## 2-MnP4 in P-1, on the r2SCAN structure
PBE0 results
computed minimum direct band gap: 2.39 eV
experiment: MnP4 (monoclinic 8-layer (8L), C2/c): band gap = 0.28 eV (single crystal, thermal gap, twice the resistivity activation energy, resistivity vs temperature)

## fangite (Tl3AsS4), structure from r2SCAN with the rVV10 vdW correction
G0W0 from PBE results
computed minimum direct band gap: 2.41 eV
experiment: band gap = 1.8 eV

## WK2O4 in C2/m
B3LYP results
computed minimum direct band gap: 6.52 eV

## Cs2AgSbCl6 double perovskite in Fm-3m, on the r2SCAN+rVV10 structure
r²SCAN0 results
computed minimum direct band gap: 4.16 eV